{"compound": "copper aluminate spinel", "method": "HSE06", "largest atomic spin magnetic moment [μ_B]": 0.652}
{"compound": "ScNiNO", "space_group": "Pmmm", "system": "neutral O interstitial, 32-atom cell", "method": "r2SCAN", "total magnetization of the cell [μ_B]": 0.000, "largest atomic spin magnetic moment [μ_B]": 1.524}
{"compound": "PtSTe", "space_group": "P21/m", "system": "neutral sulfur on the platinum site, 24-atom cell, from the pure elements", "method": "PBEsol", "formation energy [eV]": 1.6}
{"compound": "Ti2Hf2C3N", "space_group": "R-3m", "system": "(11-20) facet, 7.9 Å film", "method": "HISS", "computed bandgap energy [eV]": 0.0}